Simulation summary

crystal; space group; method; remark; top zone-centre optical mode [cm⁻¹]
TiTaW; P3m1; SevenNet-0 (machine-learned potential); without LO-TO splitting; 160
AlIn4N3P2; #160; GGA-PBEsol; without LO-TO splitting; 700
In6CuSb2; #189; GGA-PBEsol; without LO-TO splitting; 144
Sn3InSe4; #123; GGA-PBEsol; without LO-TO splitting; 129
LiTlCl4; C2/m; rVV10; without LO-TO splitting; 289
VZr2C; #194; GGA-PBEsol; without LO-TO splitting; 544
CsLiCd3O4; Cm; r²SCAN; without LO-TO splitting; 513
V2MgSe4; #12; PET-OMat-S (machine-learned potential); without LO-TO splitting; 333